DFT results

## Zr2Al2O7 (amorphous), one triplet O2 molecule, at one cell's bottleneck, centred 1.18 Å from the nearest atom of the undisturbed glass, closest contact O to Al 1.89 Å
r²SCAN+rVV10 results
remark: a learned potential made the glass; bonds of the glass change; the search can miss sites where the gas takes an electron or reacts; for the intact gas, which may also react with the glass; the gas is partly an ion, which semilocal DFT favours; some of the gas's spin passes to the glass; a lower path may be missing
jump length across the barrier: 0.8 Å
greatest start-to-end displacement of an atom of the glass matrix in the activated hop: 2.2 Å
Em of that single hop from its higher-energy site (coarser settings): 1.07 eV
diffusion barrier of that individual hop from its more stable site, with coarser settings: 2.13 eV

## As2Se3 (amorphous), one NO molecule, at one cell's bottleneck, centred 2.6 Å from the nearest atom of the undisturbed glass, closest contact N to As 2.49 Å
r²SCAN+rVV10 results
remark: a learned potential made the glass; the search can miss sites where the gas takes an electron or reacts; the gas only turns or shifts at the saddle; the barrier is only a lower bound for its path
jump length across the barrier: 0.3 Å
greatest start-to-end displacement of an atom of the glass matrix in the activated hop: 0.4 Å
Em of that single hop from its higher-energy site (coarser settings): 0.26 eV
diffusion barrier of that individual hop from its more stable site, with coarser settings: 0.37 eV

## MgSiO3 (amorphous), one H2O molecule, at one cell's bottleneck, in a ring of 1 Mg, 4 Si and 5 O atoms, centred 1.8 Å from the nearest atom of the undisturbed glass, closest contact H to O 1.57 Å
r²SCAN+rVV10 results
remark: a learned potential made the glass; bonds of the glass change; for the intact gas, which may also react with the glass; a lower path may be missing
jump length across the barrier: 4.3 Å
greatest start-to-end displacement of an atom of the glass matrix in the activated hop: 1.3 Å
Em of that single hop from its higher-energy site (coarser settings): 0.56 eV
diffusion barrier of that individual hop from its more stable site, with coarser settings: 2.40 eV

## Sc2O3 (amorphous), one triplet O2 molecule, at one cell's bottleneck, in a ring of 4 Sc and 4 O atoms, centred 1.84 Å from the nearest atom of the undisturbed glass, closest contact O to O 2.08 Å
r²SCAN+rVV10 results
remark: a learned potential made the glass; bonds of the glass change; the search can miss sites where the gas takes an electron or reacts; for the intact gas, which may also react with the glass; the gas is partly an ion, which semilocal DFT favours; some of the gas's spin passes to the glass; a lower path may be missing
jump length across the barrier: 2.9 Å
greatest start-to-end displacement of an atom of the glass matrix in the activated hop: 0.7 Å
Em of that single hop from its higher-energy site (coarser settings): 0.11 eV
diffusion barrier of that individual hop from its more stable site, with coarser settings: 2.14 eV

## regular-density glassy SiO2 (structure created by bond switching), one Cl2 molecule, at one cell's bottleneck, in a ring of 8 Si and 8 O atoms, centred 2.08 Å from the nearest atom of the undisturbed glass, closest contact Cl to O 2.68 Å
r²SCAN+rVV10 results
remark: the glass is a bond-switching model
jump length across the barrier: 6.0 Å
greatest start-to-end displacement of an atom of the glass matrix in the activated hop: 0.3 Å
Em of that single hop from its higher-energy site (coarser settings): 1.56 eV
diffusion barrier of that individual hop from its more stable site, with coarser settings: 1.91 eV